F-terminated Si(100)-(2×1) (one F per dimer atom), one impact of a neutral 5 eV F atom, incident along the normal, aimed at a point 0.1 Å from the highest Si atom, on a line that passes 0.59 Å from F 1.5 Å above the top and 0.10 Å from Si at the top, slab at 0 K, depths below the host's highest atom, negative above it by r2SCAN molecular dynamics (remark: one trajectory, not a mean) → projectile depth d(t = 459.1 fs) -1.63 angstrom